DFT results

Q: What does r²SCAN give for BaLa2Si2S2 (space group R-3m)?
A: The D_calc is 4.92 g/cm^3, the E_compound − E_competing phases is -5 meV/atom, the cohesion energy is 5.29 eV atom⁻¹ and the DOS at the Fermi level is 0.26 per eV per atom.

Q: What does MS2 give for Y2AgBiAl2Ti2O12 (space group P1)?
A: The D_calc is 6.40 g/cm^3.

Task: estimate the r2SCAN+U result for A-site-ordered perovskite calcium copper titanate.
Answer: D_calc 5.04 g/cm^3 and E_compound − E_competing phases 1 meV/atom

Task: estimate the r2SCAN+rVV10 result for rhombohedral molybdenum disulphide.
Answer: D_calc 4.91 g/cm^3, E_compound − E_competing phases -258 meV/atom and cohesion energy 5.04 eV atom⁻¹
Experiment gives it a density of 5.0098 g/cm³ (3R, single crystal). Experiment gives MoS2 (P63/mmc) a cohesive energy of 5.18 eV per atom.

Task: estimate the r2SCAN+rVV10 result for tolovkite (IrSbS) (space group P213).
Answer: D_calc 10.37 g/cm^3, E_compound − E_competing phases -119 meV/atom and cohesion energy 5.09 eV atom⁻¹
Experimentally, IrSbS (P213) has a density of 10.5 g/cm³ (tolovkite).

Task: estimate the vdW-DF3-opt2 result for Li2InI3 (space group Cmcm).
Answer: D_calc 4.55 g/cm^3 and E_compound − E_competing phases 25 meV/atom

Q: What does r²SCAN give for YTaNb2O6 (space group Amm2)?
A: The D_calc is 7.18 g/cm^3, the E_compound − E_competing phases is 38 meV/atom and the cohesion energy is 7.19 eV atom⁻¹.

Task: estimate the r²SCAN result for Mg4B4O (space group P-3m1).
Answer: D_calc 2.65 g/cm^3, E_compound − E_competing phases 65 meV/atom, cohesion energy 4.54 eV atom⁻¹ and DOS at the Fermi level 0.24 per eV per atom

Task: estimate the r²SCAN result for Al4Si (space group R-3m).
Answer: D_calc 2.92 g/cm^3, E_compound − E_competing phases 127 meV/atom, cohesion energy 3.68 eV atom⁻¹ and DOS at the Fermi level 0.37 per eV per atom

Q: What does r2SCAN+rVV10 give for Zn2SnAs2I2 (space group P-4m2)?
A: The D_calc is 5.23 g/cm^3 and the cohesion energy is 2.70 eV atom⁻¹.

Q: What does r2SCAN+rVV10 give for Sr2TiTaO6 (space group Fm-3m)?
A: The D_calc is 6.67 g/cm^3, the E_compound − E_competing phases is 0 meV/atom, the cohesion energy is 6.83 eV atom⁻¹ and the DOS at the Fermi level is 0.22 per eV per atom.

Q: What does r2SCAN+rVV10 give for MgHgSn2P4 (space group I-4)?
A: The D_calc is 4.88 g/cm^3, the E_compound − E_competing phases is 43 meV/atom and the cohesion energy is 3.16 eV atom⁻¹.

Q: What does r²SCAN give for Ti2VWC4 (space group I-4m2)?
A: The D_calc is 7.98 g/cm^3, the E_compound − E_competing phases is 63 meV/atom, the cohesion energy is 7.20 eV atom⁻¹ and the DOS at the Fermi level is 0.35 per eV per atom.

Q: What does r2SCAN+rVV10 give for GaAsHBr (space group Pmn21)?
A: The D_calc is 4.13 g/cm^3 and the cohesion energy is 2.91 eV atom⁻¹.

Task: estimate the r²SCAN result for MoB3As5 (space group P63mc).
Answer: D_calc 6.02 g/cm^3 and cohesion energy 4.40 eV atom⁻¹

Task: estimate the r2SCAN+U result for iron(II) oxide (space group P42/mmc).
Answer: D_calc 4.90 g/cm^3 and E_compound − E_competing phases 65 meV/atom
In the lab, FeO (wuestite, Fm-3m) shows a density of 6 g/cm³.

Q: What does r²SCAN give for NaC6 (space group P-6m2)?
A: The D_calc is 2.07 g/cm^3, the E_compound − E_competing phases is 45 meV/atom, the cohesion energy is 6.64 eV atom⁻¹ and the DOS at the Fermi level is 0.29 per eV per atom.

Q: What does r²SCAN give for vanadium dioxyfluoride (space group Cc)?
A: The D_calc is 3.48 g/cm^3, the E_compound − E_competing phases is 54 meV/atom and the cohesion energy is 5.40 eV atom⁻¹.

Q: What does r2SCAN+D4 give for Ta2Nb2C3S2 (space group P-3m1)?
A: The D_calc is 8.73 g/cm^3, the E_compound − E_competing phases is 21 meV/atom and the DOS at the Fermi level is 0.14 per eV per atom.

Task: estimate the r2SCAN+rVV10 result for Ag2SiTe2Se (space group Cmc21).
Answer: D_calc 5.74 g/cm^3, E_compound − E_competing phases 69 meV/atom and cohesion energy 3.26 eV atom⁻¹

Q: What does r2SCAN+rVV10 give for Ba3Rh (space group P-31m)?
A: The D_calc is 4.44 g/cm^3 and the cohesion energy is 3.31 eV atom⁻¹.

Q: What does r²SCAN give for Sc3ZrSe4 (space group Pm-3m)?
A: The D_calc is 5.52 g/cm^3, the E_compound − E_competing phases is 125 meV/atom and the DOS at the Fermi level is 0.64 per eV per atom.

Q: What does r²SCAN give for Mg2Sb2Te5 (space group P-3m1)?
A: The D_calc is 5.55 g/cm^3, the E_compound − E_competing phases is 33 meV/atom and the cohesion energy is 2.72 eV atom⁻¹.

Task: estimate the optB88-vdW result for Mo4Si2P7 (space group R3m).
Answer: D_calc 4.99 g/cm^3, E_compound − E_competing phases 27 meV/atom and DOS at the Fermi level 0.28 per eV per atom